Task: estimate the transition-state theory on rev-vdW-DF2//r2SCAN+rVV10 result for the reaction C4H9S* → C4H8S + H* at a full inhibitor layer of diethyl sulfide (bound by Et2S → C4H9S* + ½ H2; 2.7 per nm²) on clean copper (111) surface (1.48 nm² cell) (remark: r2SCAN+rVV10 missed its lab check on layers' densities and losses; faster ways of decomposing weren't searched).
Answer: lg(r_net / s⁻¹) per site, competing pathways excluded, T = 150 °C 0.9, lg(r_net / s⁻¹) per site, competing pathways excluded, T = 250 °C 3.3, lg(r_net / s⁻¹) per site, competing pathways excluded, T = 350 °C 4.9 and lg(r_net / s⁻¹) per site, competing pathways excluded, T = 450 °C 6.1

Task: estimate the ωB97M-V//r2SCAN+rVV10 result for the reaction O-H* + HfCl4 → O-HfCl3* + HCl at a full inhibitor layer of (dimethylamino)trimethylsilane (bound by SiMe3(NMe2) + H* → SiC3H9* + C2H7N; 2.5 per nm²) on α-cristobalite SiO₂(101) with 4.9 Q³ silanols per nm² (1.63 nm² cell) (remark: not checked against measurements).
Answer: energy change of reaction from isolated reactants to adsorbed products 0.20 eV and reaction energy from the separated reactants to the separated products 0.40 eV

Task: estimate the transition-state theory on HSE06-D3(BJ)//r2SCAN+rVV10 result for the reaction [C4H9S]* + Ru(EtCp)2 → EtCp* + [C4H9S]Ru(EtCp) (Ru(EtCp)2 = bis(ethylcyclopentadienyl)ruthenium) at a full inhibitor layer of butanethiol (bound by BuSH + OH* → C4H9S* + H2O; 5.5 per nm²) on hydroxylated wurtzite ZnO(0001), with 5.6 bridging OH per nm² (1.44 nm² cell, gas at 10 Pa) (remark: not checked against measurements; from a constrained structure, not a true saddle; the final products' energy is unknown; the polar slab has an unscreened field; with estimated vibrations).
Answer: lg(r_net / s⁻¹) per site, competing pathways excluded, T = 150 °C -99.9, lg(r_net / s⁻¹) per site, competing pathways excluded, T = 250 °C -81.0 and lg(r_net / s⁻¹) per site, competing pathways excluded, T = 350 °C -68.1

Q: What does transition-state theory on r2SCAN+rVV10 give for the reaction O-H* + Hf(NMe2)4 → O-Hf(NMe2)3* + HNMe2 (Hf(NMe2)4 = tetrakis(dimethylamido)hafnium) at a full inhibitor layer of acetylacetone (enol) (bound by Hacac + OH* → C5H7O2* + H2O; 2.5 per nm²), less one molecule per cell, on Ru(0001) surface covered by disordered RuO₂ with 3.8 OH/nm² (Ru native-oxide model) (1.57 nm² cell, gas at 10 Pa) (remark: not checked against measurements; an unconfirmed saddle; one patch of a glass that a learned potential made; other bonds change too; with estimated vibrations)?
A: The lg(r_net / s⁻¹) per site, competing pathways excluded, T = 150 °C is 4.1, the lg(r_net / s⁻¹) per site, competing pathways excluded, T = 250 °C is 4.1 and the lg(r_net / s⁻¹) per site, competing pathways excluded, T = 350 °C is 4.0.

Task: estimate the transition-state theory on optB88-vdW//r2SCAN+rVV10 result for the reaction [C4H9S]* + Hf(NMe2)4 → NMe2* + [C4H9S]Hf(NMe2)3 (Hf(NMe2)4 = tetrakis(dimethylamido)hafnium) at a full inhibitor layer of butanethiol (bound by BuSH → C4H9S* + ½ H2; 6.1 per nm²), less one molecule per cell, on clean tungsten (110) surface (1.48 nm² cell, gas at 10 Pa) (remark: not checked against measurements; from a constrained structure, not a true saddle; the reference layer relaxed to a lower form; with estimated vibrations).
Answer: log k (base 10, k in s⁻¹) for the surface reaction from the adsorbed state at 250 °C -46.4

Task: estimate the transition-state theory on rev-vdW-DF2//r2SCAN+rVV10 result for the reaction Co(CO)3(NO) → Co(CO)2(NO)* + CO* on TiN(100) (clean surface) (1.16 nm² cell, gas at 10 Pa) (remark: this method missed its lab check on sticking probabilities; from a constrained structure, not a true saddle; its electronic state is in doubt; the adsorbed molecule has a nearly broken bond; with estimated vibrations).
Answer: log k (base 10, k in s⁻¹) for the surface reaction from the adsorbed state at 250 °C 6.7

Q: What does rev-vdW-DF2//r2SCAN+rVV10 give for the reaction Hf(NMe2)4 → C8H23HfN4* + H* (by C-H scission; Hf(NMe2)4 = tetrakis(dimethylamido)hafnium) at a full inhibitor layer of (dimethylamino)trimethylsilane (bound by SiMe3(NMe2) → SiC5H14N* + H*; 2.7 per nm²) on clean CoSi₂(111) terminated by a Si-Co-Si trilayer (1.10 nm² cell) (remark: not checked against measurements; from a constrained structure, not a true saddle)?
A: The apparent barrier (transition state vs. separated reactants) is 3.47 eV, the ETS − EIS, with the adsorbed state as initial state (IS) is 4.12 eV and the change in transition-state energy due to the inhibitor (inhibited − uninhibited, most favorable site on each) is 5.39 eV.

Q: What does transition-state theory on optB88-vdW//r2SCAN+rVV10 give for the reaction [C6H5N]H* + NiCp2 → [C6H5N]Ni(C5H5)* + CpH (NiCp2 = bis(cyclopentadienyl)nickel) at a full inhibitor layer of aniline (bound by aniline → C6H6N* + ½ H2; 1.9 per nm²), less one molecule per cell, on clean ruthenium (0001) surface (1.57 nm² cell, gas at 10 Pa) (remark: not checked against measurements; a higher saddle may lie on the way; a spectator ligand has slipped on or left its metal; its electronic state is in doubt; with estimated vibrations)?
A: The lg(r_net / s⁻¹) per site, competing pathways excluded, T = 150 °C is -12.7, the lg(r_net / s⁻¹) per site, competing pathways excluded, T = 250 °C is -7.8 and the lg(r_net / s⁻¹) per site, competing pathways excluded, T = 350 °C is -4.4.

Task: estimate the transition-state theory on optB88-vdW//r2SCAN+rVV10 result for the reaction Ru(PhEt)(Et-chd) → C16H21Ru* + H* (by C-H scission, with further changes of bonds; Ru(PhEt)(Et-chd) = (1-ethyl-1,4-cyclohexadiene)(ethylbenzene)ruthenium) on clean (001) surface of C54-type TiSi₂ (1.57 nm² cell, gas at 10 Pa) (remark: r2SCAN+rVV10 missed its lab check on sticking probabilities; a lower path may exist; assumes that the H is carried off; crowded by its periodic images; other bonds change too; the adsorbed molecule has a nearly broken bond; the slab has a lower form).
Answer: lg(r_net / s⁻¹) per site, competing pathways excluded, T = 150 °C 3.9, lg(r_net / s⁻¹) per site, competing pathways excluded, T = 250 °C 4.1, lg(r_net / s⁻¹) per site, competing pathways excluded, T = 350 °C 4.1 and lg(r_net / s⁻¹) per site, competing pathways excluded, T = 450 °C 4.0

Task: estimate the transition-state theory on r2SCAN+rVV10 result for dicarbonyl(cyclopentadienyl)(ethyl)ruthenium adsorbed on wurtzite CoO(0001) with 5.7 bridging OH per nm² (a model of cobalt's native oxide) (1.40 nm² cell, gas at 10 Pa) (remark: not checked against measurements).
Answer: log10 of the equilibrium site occupancy (fraction of sites) by the intact molecule at 250 °C, neglecting reactions -6.1

Q: What does transition-state theory on optB88-vdW//r2SCAN+rVV10 give for the reaction WF5* + H2 → WHF4* + HF on model native oxide of copper, Cu₂O(100) with 5.6 bridging OH per nm², holding the surface product of O-H* + WF₆ → O-WF₅* + HF (1.43 nm² cell, gas at 10 Pa) (remark: not checked against measurements; the path was followed in a higher electronic state)?
A: The lg(r_net / s⁻¹) per site, competing pathways excluded, T = 150 °C is -17.1, the lg(r_net / s⁻¹) per site, competing pathways excluded, T = 250 °C is -13.4, the lg(r_net / s⁻¹) per site, competing pathways excluded, T = 350 °C is -10.9 and the lg(r_net / s⁻¹) per site, competing pathways excluded, T = 450 °C is -9.1.

Task: estimate the transition-state theory on r2SCAN+rVV10 result for H2 adsorbed on amorphous MoO3 with 4.1 OH per nm² (a model of molybdenum's native oxide), carrying the product of O-H* + Ru(acac)2(CO)2 → O-Ru(acac)(CO)2* + Hacac (1.46 nm² cell, gas at 10 Pa) (remark: not checked against measurements; one patch of a glass that a learned potential made; the precursor's own reaction is doubtful).
Answer: log10 of the equilibrium site occupancy (fraction of sites) by the intact molecule at 250 °C, neglecting reactions -7.7

Task: estimate the r2SCAN+rVV10 result for the reaction O-H* + SiMe3(NMe2) → O-SiMe3* + HNMe2 (SiMe3(NMe2) = (dimethylamino)trimethylsilane) on monoclinic HfO₂(001) after amination to coverages of 3.8 nm⁻² bridging NH₂ and 3.8 nm⁻² bridging OH (1.06 nm² cell) (remark: this method missed its lab check on barriers; an approximate top, which may be no true saddle; the slab has a lower form).
Answer: ETS − EIS, with the adsorbed state as initial state (IS) 1.89 eV and apparent barrier (transition state vs. separated reactants) 1.16 eV

Q: What does r2SCAN+rVV10 give for the reaction O-[C6H12BO2]* + MoO2Cl2 → O-MoO2Cl* + [C6H12BO2]Cl at a full inhibitor layer of pinacolborane (bound by HBpin + H* → BC6H12O2* + H2; 2.7 per nm²) on a-Al₂O₃ with an OH site density of 7.2 sites/nm² (1.11 nm² cell) (remark: not checked against measurements; an unconfirmed saddle; one patch of a glass that a learned potential made; the slab has a lower form)?
A: The apparent barrier (transition state vs. separated reactants) is 0.23 eV and the ETS − EIS, with the adsorbed state as initial state (IS) is 0.84 eV.

Q: What does optB88-vdW//r2SCAN+rVV10 give for the reaction Si(nPr)(OMe)3 → Si(nPr)(OMe)2* + OMe* (Si(nPr)(OMe)3 = trimethoxy(propyl)silane) on clean cobalt (0001) surface (1.47 nm² cell) (remark: not checked against measurements)?
A: The annealed-surface reaction energy, separated reactants to adsorbed products is -1.27 eV.

Q: What does r2SCAN+rVV10 give for the reaction Hf(MeCp)2Me(OMe) → Hf(MeCp)2(OMe)* + Me* (opening one of the surface's Si-N bonds; Hf(MeCp)2Me(OMe) = methoxo(methyl)bis(methylcyclopentadienyl)hafnium) on a-Si₃N₄ (F: 4.3 nm⁻², NH: 4.3 nm⁻²) (1.16 nm² cell) (remark: not checked against measurements; its edge-sharing tetrahedra may be unusually reactive; one patch of a glass that a learned potential made; the slab has a lower form)?
A: The energy change of reaction from isolated reactants to adsorbed products is -1.24 eV.

Q: What does r2SCAN+rVV10 give for the reaction O-H* + Ru(EtCp)(dmpd) → O-Ru(EtCp)* + Hdmpd (Ru(EtCp)(dmpd) = (2,4-dimethylpentadienyl)(ethylcyclopentadienyl)ruthenium) on hydroxylated monoclinic ZrO2(-111), with 4.5 bridging OH per nm² (1.33 nm² cell) (remark: this method missed its lab check on barriers)?
A: The ETS − EIS, with the adsorbed state as initial state (IS) is 1.48 eV and the apparent barrier (transition state vs. separated reactants) is 0.43 eV.

Task: estimate the r2SCAN+rVV10 result for the reaction Ge-H* + PH2(tBu) → Ge-PH2* + isobutane (PH2(tBu) = (tert-butyl)phosphine) on H-terminated Si₀.₅Ge₀.₅(100)-(2×1) (one H per dimer atom) (1.22 nm² cell) (remark: one random arrangement of the alloy).
Answer: product-state length of the newly formed P–Ge bond 2.34 angstrom

Q: What does optB88-vdW//r2SCAN+rVV10 give for the reaction MoOCl4 → MoOCl3* + Cl* (opening one of the surface's Si-Si bonds) on Si(100)-(2×1) with two H per dimer, one on each dimer atom (1.18 nm² cell) (remark: r2SCAN+rVV10 missed its lab check on barriers; a higher saddle may lie on the way; a spin crossing wasn't calculated; an unconfirmed saddle; its electronic state is in doubt; the path was followed in a higher electronic state)?
A: The apparent barrier (transition state vs. separated reactants) is 0.22 eV.

Task: estimate the transition-state theory on optB88-vdW//r2SCAN+rVV10 result for the reaction MoCl5 → MoCl4* + Cl* at a full inhibitor layer of butanethiol (bound by BuSH → C4H9S* + ½ H2; 5.4 per nm²) on clean platinum (111) surface (1.67 nm² cell, gas at 10 Pa) (remark: not checked against measurements; an unconfirmed saddle; each molecule is taken to wait as the bound ion; includes a rearrangement of the surface; the adsorbed precursor is ionized, so this holds only at about one per cell; the inhibitors move aside, over an unknown barrier; the product can fall back, so it assumes a further step that takes 1 s; with estimated vibrations).
Answer: lg(r_net / s⁻¹) per site, competing pathways excluded, T = 250 °C -26.8, lg(r_net / s⁻¹) per site, competing pathways excluded, T = 400 °C -23.8 and lg(r_net / s⁻¹) per site, competing pathways excluded, T = 550 °C -21.9

Task: estimate the transition-state theory on rev-vdW-DF2//r2SCAN+rVV10 result for bis(ethylcyclopentadienyl)ruthenium adsorbed on NiAl(110) (clean surface) (0.92 nm² cell) (remark: not checked against measurements; crowded by its periodic images).
Answer: activation energy of non-dissociative desorption at 250 °C (Arrhenius) 0.78 eV, base-10 logarithm of the rate constant for desorption of the intact molecule in s⁻¹ at 150 °C 7.6, base-10 logarithm of the rate constant for desorption of the intact molecule in s⁻¹ at 250 °C 9.4, base-10 logarithm of the rate constant for desorption of the intact molecule in s⁻¹ at 350 °C 10.6 and base-10 logarithm of the rate constant for desorption of the intact molecule in s⁻¹ at 450 °C 11.4

Q: What does rev-vdW-DF2//r2SCAN+rVV10 give for MoO2Cl2 adsorbed on a full inhibitor layer of hexanethiol (bound by HexSH → C6H13S* + ½ H2; 5.9 per nm²), less one molecule per cell, on clean molybdenum (110) surface (1.54 nm² cell) (remark: not checked against measurements; it binds more strongly between the inhibitors; the adsorbed precursor is ionized, so this holds only at about one per cell; the reference layer relaxed to a lower form)?
A: The energy of molecular adsorption, with negative values meaning bound is -0.71 eV.